Computed values

Task: estimate the PET-OMat-S (machine-learned potential) result for In3Al3P3Sb2As (space group P31m).
Answer: bulk elastic modulus 53 GPa

Task: estimate the DFT (PBE) result for ScInO3 (space group R3c).
Answer: bulk elastic modulus 162 GPa